## Bi₂TbK₃Te₆ in C2/m
r2SCAN+rVV10 results
hole mass (along a): 0.67 m_e
hole mass (along b): 0.71 m_e
hole mass (normal to the ab plane): 13 m_e

## ThCmO₄ in I4₁/amd
DFT (r2SCAN) results
hole mass (in the ab plane): 1.4 m_e
hole mass (along c): 3.2 m_e